Simulation summary

rhombohedral MgMnN2 (#166) by r2SCAN and HSE06 => max. polar LO freq. 717 cm-1
cubic Na3SbSe4 by r2SCAN and r2SCAN+rVV10 => max. polar LO freq. 267 cm-1
orthorhombic Mg2VO2(BO3) (#55) by r2SCAN+U and HSE06 => max. polar LO freq. 1371 cm-1
tetragonal AgAlGeSe4 (#82) by r2SCAN and r2SCAN+rVV10 => max. polar LO freq. 374 cm-1